DFT results

Task: estimate the WC result for Ta2Nb5 (R-3m).
Answer: near-Fermi-level density of states (DOS, window half-width ≈ 0.2 eV) 1.461 states/eV per atom

Task: estimate the PBEsol result for ordered K₁.₅Li₀.₅O (Ibam, #72).
Answer: static relative permittivity 11.2